First-principles data

Q: What does BLYP give for a neutral O vacancy (site 2 of 3) in SnSi2O6 (C2) (36-atom cell, from the pure elements) (remark: doubtful: it includes the strain energy of another functional's geometry)?
A: The formation energy is 5.05 eV.

Task: estimate the DFT (PBE) result for Al3BAs4(11-20) (R3m) (5.8 Å film) (remark: doubtful: it includes the strain energy of another functional's geometry).
Answer: surface energy γ 0.60 J/m²

Q: What does AM05 give for the point defect Cl_N (next to 1 Hf, 2 Mo and 3 Ti) in Hf3Ti2MoN6 (Pm) (16.7% Cl)?
A: The DOS near E_F (about ±0.4 eV) is 0.353 states/eV per atom.

Task: estimate the PBEsol+D3(BJ)+SOC result for the (0001) surface of hexagonal La2O3 (P-3m1) (12.1 Å film).
Answer: ionization potential 5.52 eV

Task: estimate the DFT (PBE) result for CoNiSi2(001) (P2_1) (17.9 Å film).
Answer: mean NN distance 2.322 Å, distance between the top and bottom atomic planes of the slab 16.42 Å and shortest interatomic distance 2.282 Å

Task: estimate the HSE06@PBE result for the (11-20) surface of AlBNP (P3m1) (9.5 Å film).
Answer: ionization potential 5.51 eV

Task: estimate the DFT (PBEsol) result for TiCrN2(110) (P4/mmm) (8.3 Å film).
Answer: DOS near E_F (about ±0.2 eV) 0.457 states/eV per atom, spin polarization around the Fermi energy 30.63 % and largest on-site spin moment 2.183 Bohr magnetons

Q: What does r2SCAN+D4 give for InAl2Sb3(100) (I-4m2) (8.9 Å film) (remark: doubtful: it includes the strain energy of another functional's geometry)?
A: The surface energy γ is 0.64 J/m².